First-principles data

Crystal  Symmetry  measured  Functional  Remark  Net moment [μB/atom]
Ba4Mo9S22 (barium molybdenum sulfide)  P1, #1  -  r2SCAN+rVV10  -  0.00
LaSbTe  P4/nmm, #129  -  PBE  -  0.00
intermetallic PrCo4Ni  P-6m2, #187  -  r2SCAN  4f moments left out  1.11
CaCd2P2 (calcium cadmium phosphide)  P-3m1, #164  -  PBE  -  0.00
Rh2MnSb (rhodium manganese antimonide)  I4/mmm, #139  -  r2SCAN  -  1.12
KLaAuSb (potassium lanthanum gold antimonide)  F-43m, #216  -  r2SCAN+rVV10  -  0.00
intermetallic AcNi2Al5  Immm, #71  -  r2SCAN  -  0.00
Ba2OS  R-3m, #166  -  r2SCAN+rVV10  -  0.00
P2O2F4  P21/m  -  r2SCAN+D4  -  0.00
Tl3Zn2F7  R3m  -  r2SCAN  -  0.00
CdIn2Se4  I-42m  -  HSE06+D3  -  0.00
intermetallic YFe2Co3  P6/mmm, #191  -  PBE  -  1.50
GeH2S3  Cc, #9  -  r2SCAN  -  0.00
TbCrB4 (terbium chromium boride)  Cmmm, #65  -  PBE  4f moments left out  0.00
PrBO3  Pnma, #62  -  r2SCAN  4f moments left out  0.00
Ba2CeTaO6 (barium cerium tantalum oxide)  Fm-3m, #225  -  r2SCAN  -  0.10
Cs2WO2F4  Cm, #8  -  HSE06+D3  -  0.00
V6AlP  F4132  -  PBE  -  0.00
wurtzite MgS  -  -  HSE06  -  0.00
W2CrB6 (tungsten chromium boride)  Cmcm, #63  -  r2SCAN  -  0.00
Ti7O10 (titanium oxide)  C2/m, #12  -  r2SCAN  -  0.00
NaNiF3 (sodium nickel fluoride)  Pm-3m, #221  NaNiF3 (phase not stated): saturation moment per atom 0.0118 μB (in a saturating field, 77 K, weak ferromagnetic moment of canted antiferromagnet)  PBE+U  -  0.00
intermetallic IrPt2Zn5  Pnma, #62  -  r2SCAN+rVV10  -  0.00
Na2SiN2  I-42d, #122  -  HSE06  -  0.00